Simulation summary

According to r2SCAN meta-GGA, Ge₂HfO₈Zr (space group C2/m, no. 12) has a ρ of 6.625 g cm⁻³, an average nearest-neighbor distance ⟨dNN⟩ of 1.925 angstrom, a length of lattice vector a of 13.33 angstrom, a lattice parameter b of 3.116 angstrom, a cell parameter along the c axis of 7.261 angstrom and a conventional unit-cell parameter β of 115.5 deg.
At the DFT (PBEsol) level, ClGeSb (space group P3m1, no. 156) shows a ρ of 4.944 g cm⁻³, an average nearest-neighbor distance ⟨dNN⟩ of 2.777 angstrom, a length of lattice vector a of 4.084 angstrom, a cell parameter along the c axis of 5.346 angstrom and a mean Ge-site bond distance (CN = 6) of 2.846 angstrom.
At the DFT (PBEsol) level, AlInGa₂O₆ (aluminum indium gallium oxide) (space group R3, no. 146) shows a ρ of 6.215 g cm⁻³, an average nearest-neighbor distance ⟨dNN⟩ of 1.932 angstrom, a length of lattice vector a of 5.069 angstrom, a cell parameter along the c axis of 13.59 angstrom and a mean Al-site bond distance (CN = 6) of 1.932 angstrom.
According to rVV10, Al₂Ge₂O₅ (space group P3̄m1, no. 164) has a ρ of 4.500 g cm⁻³, an average nearest-neighbor distance ⟨dNN⟩ of 2.087 angstrom, a length of lattice vector a of 3.020 angstrom, a cell parameter along the c axis of 13.04 angstrom and a mean Al-site bond distance (CN = 3) of 1.856 angstrom.
At the DFT (PBEsol) level, LiInCl₂ (lithium indium chloride) (space group P4/mmm, no. 123) shows a ρ of 3.759 g cm⁻³, an average nearest-neighbor distance ⟨dNN⟩ of 2.954 angstrom, a length of lattice vector a of 3.399 angstrom, a cell parameter along the c axis of 7.367 angstrom and a mean In-site bond distance (CN = 8) of 3.197 angstrom.
According to rev-vdW-DF2, O₆SbSn₂V (space group Amm2, no. 38) has a ρ of 5.254 g cm⁻³, an average nearest-neighbor distance ⟨dNN⟩ of 1.971 angstrom, a length of lattice vector a of 6.313 angstrom, a lattice parameter b of 3.662 angstrom, a cell parameter along the c axis of 13.84 angstrom and a mean V-site bond distance (CN = 4) of 1.807 angstrom.
At the r2SCAN meta-GGA level, LaScB2O6 (space group R-3) shows a ρ of 4.227 g cm⁻³, an average nearest-neighbor distance ⟨dNN⟩ of 1.561 angstrom, a length of lattice vector a of 4.983 angstrom, a cell parameter along the c axis of 16.52 angstrom and an average first-shell bond length around the O site of 1.378 angstrom.
At the DFT (PBEsol) level, ordered In₀.₂₅Ga₀.₇₅As (space group P4̄m2, no. 115) shows a ρ of 5.391 g cm⁻³, an average nearest-neighbor distance ⟨dNN⟩ of 2.481 angstrom, a length of lattice vector a of 4.077 angstrom, a cell parameter along the c axis of 11.56 angstrom and a mean As-site bond distance (CN = 4) of 2.500 angstrom.